Computed values

DFT (r2SCAN) gives Hf₂CSn MAX phase in P6₃/mmc a unit-cell edge length a of 3.333 angstrom and a cell parameter along the c axis of 14.36 angstrom. In experiments on it, a = 3.3, c = 14.4 Å.